Calculated properties

tetragonal Ca2MgPt4Al3 (P-4m2), neutral vacant Ca site, supercell of 40 atoms | DFT-LDA | density of states within about 0.4 eV of the Fermi level: 0.400 states/eV per atom
orthorhombic LaCu2Sb2Se2O4 (Fmmm) | r²SCAN (remark: doubtful: the average over energy may be far from the value at the Fermi level itself, and can even change the other way) | density of states within about 0.4 eV of the Fermi level: 0.251 states/eV per atom
Sc8Bi3AsTe4 (R-3m), neutral Bi vacancy, 32-atom cell | WC | density of states within about 0.4 eV of the Fermi level: 0.632 states/eV per atom
hexagonal Cr4AuGaC2 (P-6m2), neutral vacant C site, supercell of 32 atoms | r²SCAN | density of states within about 0.4 eV of the Fermi level: 0.781 states/eV per atom
trigonal Au2CuSn3 (P312), neutral interstitial Sn, supercell of 36 atoms | r²SCAN | density of states within about 0.4 eV of the Fermi level: 0.337 states/eV per atom
monoclinic NbWMo2Se8 (Cm), neutral interstitial H atom, supercell of 24 atoms | HSE12s | density of states within about 0.4 eV of the Fermi level: 0.254 states/eV per atom
monoclinic Hf2Nb2S5Te3 (Pm), Bi-for-Te substitution (site 3 of 3), 1-in-6 replacement | r2SCAN+D3(BJ) (remark: doubtful: the average over energy may be far from the value at the Fermi level itself, and can even change the other way) | density of states within about 0.4 eV of the Fermi level: 0.465 states/eV per atom
Zr6Ti12O (R-3m), neutral H interstitial, 38-atom cell | GGA-PBEsol | density of states within about 0.4 eV of the Fermi level: 1.179 states/eV per atom
orthorhombic V4Cr3Ru (Pmmm), neutral interstitial O atom, supercell of 32 atoms | GGA-PBEsol | density of states within about 0.4 eV of the Fermi level: 0.676 states/eV per atom
tetragonal Hf2Zn2Ga (P4/mbm) | GGA-PBEsol | density of states within about 0.4 eV of the Fermi level: 0.466 states/eV per atom
Nb3Mn7FeIn (P3m1), Sc substituting for Nb (next to 3 In, 12 Mn and 1 Nb), 1 in 9 | HSE (remark: doubtful: the cells may differ in a second way, such as a distortion that only some of them made, so their differences needn't come from the stated change) | density of states within about 0.4 eV of the Fermi level: 0.646 states/eV per atom
orthorhombic Y5InAl2 (Fmmm), neutral vacant Y site (9-fold site), supercell of 32 atoms | HSE | density of states within about 0.4 eV of the Fermi level: 0.646 states/eV per atom
trigonal CaScPt2Ga2 (P-3m1), neutral Pt-on-Ga antisite defect, supercell of 36 atoms | HISS | density of states within about 0.4 eV of the Fermi level: 0.425 states/eV per atom
cubic ZrMnRh2 (Fm-3m), neutral Mn-on-Rh antisite defect, supercell of 32 atoms | GGA-PBEsol | density of states within about 0.4 eV of the Fermi level: 0.533 states/eV per atom | spin polarisation near the Fermi level: 4.19 % | net spin moment of the cell: 38.44 μB | largest spin moment on one atom: 3.896 μB
A15 Ta3Au, Hf-for-Ta substitution, 1-in-24 replacement | HSE (remark: doubtful: the average over energy may be far from the value at the Fermi level itself, and can even change the other way) | density of states within about 0.4 eV of the Fermi level: 0.874 states/eV per atom
tetragonal Ti3Se2 (I4/mmm), P-for-Se substitution, 1-in-10 replacement | HSE06+D3(BJ) | density of states within about 0.4 eV of the Fermi level: 0.403 states/eV per atom
rhombohedral Hf2S3 (R-3), neutral vacant Hf site (site 1 of 3), supercell of 30 atoms | GGA-PBEsol (remark: doubtful: it relaxed to a cell whose proportions differ from the given one's by over 8%) | density of states within about 0.4 eV of the Fermi level: 0.337 states/eV per atom
tetragonal RuPtNi2Al4 (P4/mmm), Cu-for-Ni substitution (site 1 of 2), 1-in-8 replacement | SOGGA | density of states within about 0.4 eV of the Fermi level: 0.376 states/eV per atom
tetragonal La2Ir4InAs3 (P-4m2) | GGA-PBEsol | density of states within about 0.4 eV of the Fermi level: 0.501 states/eV per atom
cubic Y3AlN (Pm-3m) | DFT-LDA | density of states within about 0.4 eV of the Fermi level: 0.371 states/eV per atom
CrNi7 (P-6m2), Pd substituting for Ni (site 3 of 3), 1 in 21 | r²SCAN | density of states within about 0.4 eV of the Fermi level: 1.306 states/eV per atom | spin polarisation near the Fermi level: -31.50 % | net spin moment of the cell: 21.52 μB | largest spin moment on one atom: 2.737 μB
orthorhombic Sr2Pt2SbAs3 (Amm2) | r²SCAN | density of states within about 0.4 eV of the Fermi level: 0.313 states/eV per atom
orthorhombic TiMo2Ge6 (C222) | HSE | density of states within about 0.4 eV of the Fermi level: 0.247 states/eV per atom
orthorhombic CaPt2GaSi (Cmme), Zn-for-Pt substitution (5-fold site), 1-in-12 replacement | r2SCAN+rVV10 (remark: doubtful: the cells may differ in a second way, such as a distortion that only some of them made, so their differences needn't come from the stated change) | density of states within about 0.4 eV of the Fermi level: 0.398 states/eV per atom
tetragonal In9SnBi2 (P4/mmm), neutral Sn-on-In antisite defect (site 3 of 4), supercell of 24 atoms | HSE | density of states within about 0.4 eV of the Fermi level: 0.453 states/eV per atom
Pd5Se4 (P21/c), I substituting for Se (site 1 of 2), 1 in 16 | GGA-PBEsol | density of states within about 0.4 eV of the Fermi level: 0.445 states/eV per atom
cubic Ba2HfMoO6 (Fm-3m), neutral vacant Ba site, supercell of 40 atoms | optB88-vdW | density of states within about 0.4 eV of the Fermi level: 0.455 states/eV per atom | net spin moment of the cell: 0.001 μB | largest spin moment on one atom: 0.000 μB
hexagonal V3Ag2SbS6 (P-62m), neutral Sb-on-Ag antisite defect, supercell of 36 atoms | r²SCAN | density of states within about 0.4 eV of the Fermi level: 0.394 states/eV per atom
FeCoPtNi5 (P4/mmm), Pb substituting for Pt, 1 in 4 | r²SCAN | density of states within about 0.4 eV of the Fermi level: 0.787 states/eV per atom | spin polarisation near the Fermi level: -62.26 % | net spin moment of the cell: 34.47 μB | largest spin moment on one atom: 3.167 μB
cubic MgTiNi4 (F-43m), neutral vacant Mg site, supercell of 24 atoms | r²SCAN | density of states within about 0.4 eV of the Fermi level: 0.831 states/eV per atom
orthorhombic CoAl2TeO8 (Cmmm) | GGA-PBEsol | density of states within about 0.4 eV of the Fermi level: 0.195 states/eV per atom | spin polarisation near the Fermi level: -66.59 % | shear modulus (Hill average): 125.2 GPa | Young's modulus (Hill average): 314.6 GPa | largest spin moment on one atom: 0.607 μB | Poisson's ratio (Hill average): 0.257
InAl5N4P2 (Cm), neutral Al vacancy (site 5 of 5), 36-atom cell | HSE12 | density of states within about 0.4 eV of the Fermi level: 0.090 states/eV per atom